First-principles data

the cubic PrCd (100)/cubic BaZrO3 (100) interface was studied in r2SCAN+rVV10, where its d_min (film–substrate) equals 2.62 Å and its dipole potential step across the interface equals 1.06 eV.
Within r2SCAN+rVV10, the cubic Co (100)/orthorhombic AlGaN2 (010) [wurtzite (10-10)] interface is found to have a d_min (film–substrate) of 2.03 Å and a dipole potential step across the interface of -0.0264 eV.
the cubic BAs (110)/cubic Si (111) interface was studied in r2SCAN+rVV10, where its d_min (film–substrate) equals 2.05 Å.
the cubic Si (111)/trigonal MgAl2C2 (0001) interface was studied in r2SCAN+rVV10, where its d_min (film–substrate) equals 1.92 Å.
Within r2SCAN+rVV10, Fm-3m Rh(100) on Fm-3m LiCl(100) is found to have a d_min (film–substrate) of 2.57 Å and a dipole potential step across the interface of 1.57 eV.
the hexagonal NiSb (10-10)/orthorhombic Ta3N5 (001) interface was studied in r2SCAN+rVV10, where its d_min (film–substrate) equals 1.92 Å and its dipole potential step across the interface equals 1.21 eV.
the cubic LuMg (100)/cubic NaCl (100) interface was studied in r2SCAN+rVV10, where its d_min (film–substrate) equals 2.84 Å and its dipole potential step across the interface equals 1.54 eV.
the cubic TiN (100)/cubic BaSnO3 (100) interface was studied in r2SCAN+rVV10, where its d_min (film–substrate) equals 2.15 Å and its dipole potential step across the interface equals -0.377 eV.
the cubic HoHg (110)/rhombohedral Al2O3 (01-12) interface was studied in r2SCAN+rVV10, where its d_min (film–substrate) equals 2.23 Å and its dipole potential step across the interface equals 0.612 eV.
the hexagonal AuSn (10-11)/cubic BaSnO3 (100) interface was studied in r2SCAN+rVV10, where its d_min (film–substrate) equals 2.13 Å and its dipole potential step across the interface equals 0.115 eV.
the cubic ScSb (100)/hexagonal AlN (10-10) interface was studied in r2SCAN+rVV10, where its d_min (film–substrate) equals 2.14 Å and its dipole potential step across the interface equals 0.553 eV.
the cubic TaN (100)/orthorhombic GdGaO3 (001) interface was studied in r2SCAN+rVV10, where its d_min (film–substrate) equals 2.06 Å and its dipole potential step across the interface equals -0.218 eV.